DFT results

MgZr2N3 in I41/amd by DFT-r2SCAN → compression modulus 233 GPa
SnZrGe$_{2}$Se$_{6}$ in P312, No. 149 by DFT-HSE06 → calculated smallest direct band-gap energy E$_{g}$,dir 1.41 eV
V$_{2}$Ti$_{2}$BeMgO$_{8}$ in P2$_{1}$, No. 4 by r²SCAN+U → atomic volume 10.4 Å3/atom
ordered ZnSnAs$_{0.5}$P$_{1.5}$(40$\bar{1}$) slab in C2, No. 5 by DFT-r2SCAN → surface energy 0.85 J m-2
BiRbO$_{2}$ in C2/c, No. 15 by DFT-HSE06 → calculated E$_{gap}$ 2.96 eV
vanadium dioxide(M1) in P2$_{1}$/c, No. 14 by r²SCAN+U with the gap of HSE06, with independent particles → imaginary part of the film's refractive index at 365 nm 0.46, film refractive index at 365 nm 3.04
Te$_{5}$Se in I4/mmm, No. 139 by r²SCAN+rVV10 → calculated E$_{gap}$ 0.00 eV
AlTiGe in Cmcm, No. 63, spin-orbit: if heavy by phonons alone in r²SCAN, at 300 K → intrinsic (phonon-limited) resistivity ρ$_{e}$-ph at T = 300 K (r²SCAN plus SOC correction, if any) 17.86 μΩ-cm, r2SCAN electron mean free path at 300 K, including any spin-orbit correction 9.3 nm
BeOsGe(10$\bar{1}$0) slab in P3$_{1}$12, No. 151 by DFT-r2SCAN (remark: may be polar) → surface energy 2.09 J m-2
HgSe4 in P3121, temperature: 600, bands: hse06, carriers: electrons, doping: 19 by AMSET without the carriers' screening of phonons (r²SCAN's bands fitted to HSE06's, with spin-orbit coupling) → thermoelectric power from AMSET for 10¹⁹ electrons/cm³ at 600 K -439 uV/K, maximum n-type power factor at 600 K (AMSET) 12.1 μW/(cm K²), AMSET-calculated best-axis power factor (PF) at 600 K, maximized over electron concentration 20.5 μW/(cm K²), thermoelectric power factor (PF) anisotropy ratio, best/worst axis, with electron doping optimised for the best axis (AMSET, T = 600 K) 2.6, peak n-type ZT at 600 K with an assumed lattice thermal conductivity 0.50
delafossite copper tantalum nitride by r²SCAN+rVV10 → E$_{form}$ -0.74 eV/atom
Si$_{8}$BC$_{8}$P in P3m1, No. 156 by HSE06 with spin-orbit coupling where it matters, at 300 K → HSE06 density-of-states hole mass m$_{dh}$ 1.04 mₑ